First-principles data

crystal; space group; case; experiment; method; remark; result
Hf4Ni3; P6/mmm; -; -; r²SCAN+rVV10; -; formation enthalpy -0.25 eV/atom
fcc Ar; Fm-3m; at 3 GPa; -; DFT (LDA); doubtful; mh* (harmonic average over directions) 1.582 m_e
Cd5PbS3Se3; P3m1, no. 156; -; -; SevenNet-l3i5 (machine-learned potential); -; "stiffness matrix element C11 60.87 GPa; stiffness matrix element C12 36.97 GPa; stiffness matrix element C13 34.13 GPa; stiffness matrix element C33 69.80 GPa; stiffness matrix element C44 -3.37 GPa"
Mg2MnS6Y2; C2/m, no. 12; -; -; MACE-MPA-0 (machine-learned potential); -; bulk modulus B 53 GPa
Ni8W; I4/mmm, no. 139; -2.4% [100] uniaxial strain; -; MEAM (force field); -; V/N 11.2 Å³ per atom
W3OsS4; P-1; -; -; DFT-PBEsol; -; bulk modulus B 182 GPa
LaOs2Zn2C; P4/mmm; -; -; DFT (r2SCAN); -; V/N 15.9 Å³ per atom
Sc2GaAlN4; P4mm; -; -; hybrid DFT (HSE06); -; formation enthalpy -1.36 eV/atom
NiAs-type titanium(II) telluride; P63/mmc, no. 194; -; -; hybrid DFT (HSE06); -; "near-Fermi-level density of states (DOS, window half-width ≈ 0.2 eV) 0.423 states/eV per atom; mean magnitude of the group velocity on the Fermi surface 2.741 10⁵ m/s"
In3LaSe6Y2; C2/c, no. 15; -; -; DFT (r2SCAN); -; formation enthalpy -1.53 eV/atom
TiMoTaO6; P-31c; -1.5% uniaxial strain along [11-20]; -; DFT (r2SCAN); -; V/N 11.2 Å³ per atom
Bi2GeO5; Cmc21, no. 36; -; Bi2GeO5 (orthorhombic, Cmc21): optical gap = 3.35 eV (powder, nanostructure, from absorption edge near 370 nm, nanosheet microflowers, UV-vis diffuse reflectance); DFT (r2SCAN); -; calculated minimum vertical band gap 3.082 eV
GeMg6O8; Fm-3m, no. 225; biaxial ε∥ = +0.8%, (001) plane; -; r²SCAN+rVV10; -; calculated energy gap 5.05 eV
Mo6NiTa2; C2/m, no. 12; -; -; EAM (force field); -; V/N 15.7 Å³ per atom
AgCo3Al4; P4/mmm; -; -; DFT-PBEsol; -; V/N 12.4 Å³ per atom
As5BGa6N2; Cm, no. 8; -; -; DFT (r2SCAN); -; "crystallographic density Dx 5.542 g/cm3; average nearest-neighbour interatomic distance 2.131 Å; length of lattice vector a 12.24 Å; unit cell dimension b 3.703 Å; c 11.04 Å; interaxial angle β in the conventional cell 95.17 degrees"
Co3Ge2SiTi3; P-62m, no. 189; -; -; SCAN; -; "near-Fermi-level density of states (DOS, window half-width ≈ 0.2 eV) 0.605 states/eV per atom; spin polarization around the Fermi energy 13.30 %; maximum spin magnetic moment on a single atom 0.499 Bohr magnetons"
Zr2Se5S; Pm; -; -; r²SCAN+D3(BJ); -; mean distance between the zirconium site and the 8 closest atoms 2.756 Å
Ca3Ni2Sr2; C2/m, no. 12; -; -; DFT-PBEsol; -; "near-Fermi-level density of states (DOS, window half-width ≈ 0.2 eV) 0.509 states/eV per atom; G_VRH 13.04 GPa; Young's modulus E in the Hill approximation 33.34 GPa; Poisson's ratio (Voigt–Reuss–Hill average) 0.279; polycrystalline P-wave velocity 3.599 km/s; transverse elastic wave velocity in the polycrystal 1.993 km/s"
AuBaMgSi2; I-4m2, no. 119; -; -; r²SCAN+rVV10; -; formation enthalpy -0.50 eV/atom
CaIn5O8; F-43m; -; -; DFT-PBEsol; -; formation enthalpy -1.82 eV/atom
In4Sb3Se; Pmm2, no. 25; -; -; DFT-PBEsol; -; near-Fermi-level density of states (DOS, window half-width ≈ 0.2 eV) 0.455 states/eV per atom
FeNi4Pt; Pmmm, no. 47; -; -; MS-PBEl; doubtful: it includes the strain energy of another functional's geometry; formation enthalpy -0.10 eV/atom
Ga9Mn3Y; C2/m, no. 12; -; -; HISS; -; calculated energy gap 0.00 eV
GaRhTe8V3; R3m, no. 160; -; -; SevenNet-0 (machine-learned potential); without LO-TO splitting; top zone-centre optical mode 230 cm-1
InMn; P4/mmm, no. 123; -; -; MACE-MPA-0 (machine-learned potential); -; bulk modulus B 68 GPa
SbScSe3; -; atomically thin sheet, under an in-plane biaxial strain of +0.8%; -; DFT-PBEsol; -; min. optical phonon freq. at Γ (imag. as negative) 57.67 cm-1
RuPt2AgAu4; R-3m; -; -; DFT-PBEsol; -; V/N 16.1 Å³ per atom
Ge2Sb2Se5; P-3m1, no. 164; 43% unlike-species pairs, P-3m1 ordering; -; rev-vdW-DF2; -; formation enthalpy -0.25 eV/atom
Au2HfRb2Te4; C2/m, no. 12; -; -; DFT (r2SCAN); -; formation enthalpy -0.79 eV/atom
Co8CuHf3; R3m, no. 160; -; -; DFT (r2SCAN); -; "near-Fermi-level density of states (DOS, window half-width ≈ 0.4 eV) 0.856 states/eV per atom; spin polarization around the Fermi energy -48.02 %; maximum spin magnetic moment on a single atom 1.603 Bohr magnetons"
rubidium lead triiodide; R-3c, no. 167; -; -; r²SCAN-L; -; calculated minimum vertical band gap 2.178 eV